1. LaRu in #194: DFT-r2SCAN modulus of rigidity (G) 23.1 GPa, Young's modulus of elasticity 63.7 GPa, Poisson coefficient 0.38, density 7.82 g/cm^3, B 86.5 GPa, universal anisotropy index A^U 2.0